According to r²SCAN+rVV10, a surface Ga atom (bonded to 4 O, and to Cl of the adsorbate; 2.0 Å below the adsorbate-free surface's top heavy atom) beside reacted SiCl4 (split into Cl3Si (on O) and Cl (on Ga)) on OH-terminated amorphous InGaZnO<sub>4</sub> (6.9 OH nm⁻²) (areal coverage of 0.86 per square nanometer) (remark: one small patch, and a learned potential made the glass; the surface is metastable, as it has a lower form; other products may be lower) has a shortest Ga–O bond of 1.87 Å, a longest Ga-O bond distance of 1.98 Å and a bond length between surface Ga and adsorbate Cl of 2.32 Å.
According to rev-vdW-DF2, solid C3H9B (SMILES CB(C)C) (molecular solid, space group: C2/c, formula units per primitive cell: 4) (remark: this method missed its lab check on differences between like compounds; melting and decomposition are ignored; the volume may be wrong, to judge by measurements; this functional's sublimation energies depend on the pseudopotentials) has a vapour pressure at -175 °C expressed as log₁₀(p/Pa) of -4.8, a vapour pressure at -125 °C expressed as log₁₀(p/Pa) of 1.5, a vapour pressure at -75 °C expressed as log₁₀(p/Pa) of 4.5, a vapour pressure at 25 °C expressed as log₁₀(p/Pa) of 7.5 and a solid–vapour equilibrium temperature at 1 Torr of 156 K.
At the B3LYP-D4/C-PCM level, the transition state in the aqueous oxidation of the Si-Si bond of SiH3-SiH3 (a cluster model of silicon) by H2O2 with H3O⁺ (3 further explicit waters, etchant at 1 mol/L, its parts already together, one-step oxidation; at this point: 2 Si-O bonds form, Si-Si breaks, O-O breaks and 3 H transfers) shows an internuclear distance of the scissile Si–Si bond to the leaving group of 2.445 Å, an imaginary-mode frequency ν<sub>i</sub> (magnitude) of 621 cm-1, a Si-O distance (forming bond) of 2.119 Å and a ∠(incoming group···central atom–leaving group) of 69 deg.
According to r2SCAN, Ru substituted at the W position in non-crystalline W<sub>2</sub>N (avg. over sites) (remark: not checked against measurements; a learned potential made the glass) has a substitutional formation energy referenced to bulk Ru and bulk W of -0.14 eV.
At the HSE06 level, isolated F adatom on an unsupported 1T-HfSe<sub>2</sub> monolayer (remark: a shallow level, mostly set by the cell's size; depends on the cell's size; such values missed their lab check) shows an E(0/-1) - E<sub>VBM</sub> of 0.21 eV, an E<sub>CBM</sub> - E(0/-1) of 1.15 eV and an ε(0/-1) vs. vacuum of -5.92 eV.
At the r2SCAN level, near-interface N_O with added H in a-SiO<sub>2</sub>/a-InGaZnO<sub>4</sub> (model 2) (distance from interface 1 into the amorphous InGaZnO<sub>4</sub>: 1.5 Å) (remark: one site in one model; the passivant doesn't stay bonded at the defect; not checked against measurements) shows a detachment energy of hydrogen as a free atom, with the charge state staying at +1 of 3.43 eV.
At the PBEsol level, calcium diffusing interstitially in diamond cubic Si (path: the lowest for long-range travel, charge +2) shows an activation barrier for hopping of 1.53 eV.
At the r²SCAN+rVV10 level, a single Nb adatom on a monolayer of Nb adopting the in-plane lattice of Ta(110) (remark: this method missed its lab check on metal adatoms; functionals disagree on its spin; the added element's arrangement is assumed) shows an adatom adsorption energy E<sub>ads</sub> (gas-phase atom as zero, negative if bound) of -5.281 eV.